Simulation summary

1. slab of Pca2_1 Hf₀.₅Zr₀.₅O₂(001) in contact on both sides with the Si face of short-circuited CoSi₂(001) electrodes, 8 cation planes thick, ordered alloy, fluorite-type CoSi2 strained to fit the film, abrupt single-domain model, polarization counted from cubic fluorite, with 1/2 O added for each outermost cation at its top interface, polarized toward the top interface, at the interface that the polarization points away from: r2SCAN+rVV10 (remark: not checked against measurements; the electrode is strained by up to 5.1%) N_contacts/A for Hf(film)–Si(electrode) 11.4 per nm², closest Hf(film)···Si(electrode) contact 3.18 angstrom, average Hf(film)–Si(electrode) bond length 3.31 angstrom